PET-OMAD-S (machine-learned potential) predicts that B2 YAu has an arithmetic mean of the Voigt and Reuss shear moduli of 34.43 GPa, a polycrystalline Young's modulus (Hill) of 91.50 GPa, a C11 of 129.0 GPa, a C12 of 69.13 GPa, a C44 of 37.79 GPa and a maximum zone-centre phonon frequency ω_max of the modelled cell of 158.9 cm^-1.
r2SCAN+SOC predicts that BaAl2SiSn (space group P3m1, #156) has a density of states N(E) averaged over approximately EF ± 0.2 eV of 0.194 states/eV per atom.
TASK predicts that the rubidium indium thallium selenide RbIn2TlSe4 (space group P-6m2, #187) has a hole effective mass (harmonic mean over directions) of 0.902 m₀.
DFT (r2SCAN) predicts that Cs2HfF6 (space group P-3m1) (on the lattice of Fr2HfF6) has a lowest zone-center optical phonon frequency (negative if imaginary) of 46.10 cm^-1, a relative permittivity εr (electronic contribution, averaged over directions) of 2.162, a n∞ (orientational average) of 1.470 and an optical anisotropy Δn (ne − no) of -0.023.
PET-OMat-S (machine-learned potential) gives intermetallic CaPdCu2 (space group R3m, #160) (remark: without LO-TO splitting) an ω_max(Γ) of 225 cm^-1.
hybrid DFT (HSE06) gives La3Y3Bi3Te2Se (space group Cm) a calculated Eg of 0.00 eV.
hybrid DFT (HSE06) predicts that Ca3S2Se (space group P-3m1, #164) (-3.6% biaxial strain in the (10-10) plane, other dimensions held) has a calculated Eg of 2.89 eV.
DFT (r2SCAN) predicts that AgNCO (space group R-3, #148) (at 4 GPa) (remark: without LO-TO splitting) has an ω_max(Γ) of 2204 cm^-1.